r2SCAN+D3(BJ)-ATM predicts that Si substituting for P (next to 1 P) in Ba5P4 (Cmce) (1 in 16) has a theoretical widest gap near the Fermi level of 0.503 eV and a theoretical gap between filled and empty levels of 0.420 eV. r2SCAN0 predicts that neutral Sb_As (site 1 of 2) in In3PAsSb (Pmm2, no. 25) (supercell of 24 atoms) has a theoretical widest gap near the Fermi level of 1.151 eV and a theoretical gap between filled and empty levels of 1.151 eV. GGA-PBEsol gives the manganese germanide Mn5Ge3 (Im-3m, no. 229) a lattice constant a of 5.707 Å, a density of 8.799 g/cm³, a mean distance to the nearest neighbour of 2.471 Å and a mean distance from Mn to its 8 nearest neighbours of 2.471 Å. GGA-PBEsol predicts that a (11-20) slab of magnesium platinum gallium silicide Mg4Pt2GaSi (P-6m2, no. 187) (10.8 Å slab) has a surface energy of 1.24 J/m². GGA-PBEsol predicts that Hg substituting for Zn (site 2 of 3) in CsCdZn3As3 (Pmm2) (1 in 12) has a substitution energy of 0.60 eV. GGA-PBEsol gives ordered Mg0.25Cd0.5Hg0.25Te(11-20) (R3m, no. 160) (4.6 Å slab) an ionization potential of 5.38 eV. GGA-PBEsol gives Sr2ZnPBi(100) (Cmc21, no. 36) (8.8 Å slab) an ionization potential of 3.45 eV. r2SCAN meta-GGA gives P_Si (site 2 of 5) in Ti2Si5C7 (R3m, no. 160) (20% P doping) a lattice constant a of 3.113 Å, a lattice constant c of 55.17 Å, a mean distance from the doped site to its 4 nearest neighbours of 1.876 Å and a change in volume per atom of -0.766 %.